First-principles data

When Ni2ScSi2 (I4/mmm) is calculated with DFT (r2SCAN), the average volume per atom is 14 Å^3/atom.